Simulation summary

1. tetragonal LaRh2Si2 [I4/mmm]: HSE06 calculated band gap 0.0 eV
2. monoclinic IS2SbSr [P21/m], (110) surface plane, d_slab = 12.6 Å: r²SCAN (remark: doubtful: the cells may differ in a second way, such as a distortion that only some of them made, so their differences needn't come from the stated change) E_surf 0.1 J/m^2
3. ε-Al8Fe5, Ni_Fe (12-fold site), 1 of 10 replaced: r²SCAN lattice parameter along the a axis 8.773 Å, average distance from the dopant site to its 12 nearest neighbors 2.606 Å, relative change in mean atomic volume -0.108 %
4. monoclinic InSbSe [Pm], sheet, 4 monolayers: rVV10 cleaving energy 0.4 J/m^2
5. monoclinic GaGeSnY2 [Cm]: r²SCAN calculated density 6.190 g/cm^3, avg. NN distance rNN 2.836 Å, mean Ge–neighbor distance (9 nearest neighbors) 2.977 Å, mean Sn–neighbor distance (9 nearest neighbors) 3.048 Å
6. cubic Al2CoRh [Fm-3m], Ru_Co, 1 of 8 replaced: r²SCAN lattice parameter along the a axis 5.836 Å, average distance from the dopant site to its 8 nearest neighbors 2.541 Å, relative change in mean atomic volume 0.931 %
7. ZrAgAl [Cmcm]: r²SCAN lattice parameter along the a axis 3.147 Å, unit cell dimension b 16.12 Å, c 4.357 Å, calculated density 6.793 g/cm^3, avg. NN distance rNN 2.719 Å, shortest interatomic distance 2.593 Å
8. tetragonal Pd9Te2Ti [P4/mmm], neutral Ti_Te, supercell size: 24 atoms: HSE06 average DOS within approximately ±0.4 eV of the Fermi level 0.405 states/eV per atom
9. rhombohedral Ca2GaPd3 [R-3m], neutral V_Pd, supercell size: 24 atoms: HISS average DOS within approximately ±0.4 eV of the Fermi level 0.332 states/eV per atom
10. tetragonal Al4CrRu5 [P4/mmm], (110) surface plane, d_slab = 8.4 Å: r2SCAN+rVV10 net magnetization 0.2 Bohr magnetons per atom
11. Mg2ScZn [P4mm], Cd substituting for Zn, 1 in 8: r²SCAN lattice parameter along the a axis 3.195 Å, c 8.080 Å, average distance from the dopant site to its 12 nearest neighbors 3.010 Å, relative change in mean atomic volume 1.145 %
12. Ti2Mo5 [R-3m], (0001) surface, 6.4 Å film: r²SCAN work function 3.7 eV